HSE06 hybrid DFT predicts that As on Si's site next to Si on C's site in 4H-SiC in P63mc (4H polytype, charge 0, spin 1/2, on the hexagonal site of C and the quasi-cubic site of Si, about Cs symmetry, nucleus: C with 4 Si at 1.87 to 1.90 Å, 3.38 Å from the atom with the most spin) (remark: this charge is never the stable one) has a carbon-13 contact hyperfine coupling of 29.6 MHz, a ¹³C anisotropic hyperfine parameter b (A∥ = a + 2b) of 0.43 MHz, a Voronoi spin population of the atom of 0.008 electrons, a s-projected spin magnetization within the atom's PAW sphere of 0.004 electrons and a local p-channel spin population (PAW-sphere projection) of 0.002 electrons. PBEsol on HSE06 geometries gives a pair made of a substitutional S dopant and a substitutional S dopant in diamond (carbon) (charge -1, spin 1/2, about Cs symmetry, nucleus: C with 3 C at 1.52 to 1.55 Å and 1 S at 2.10 Å, 2.1 Å from the atom with the most spin) a carbon-13 contact hyperfine coupling of 58.9 MHz, a ¹³C anisotropic hyperfine parameter b (A∥ = a + 2b) of 10.1 MHz and a Voronoi spin population of the atom of 0.087 electrons.